Computed values

formula; symmetry; case; method; net atomic charge of Cd from Bader analysis, defect charge state 0 [e]; net atomic charge of Cd from Bader analysis, defect charge state -1 [e]
Al1 In1 P2; P-4m2; Cd replacing Al; r2SCAN; 0.63; 0.63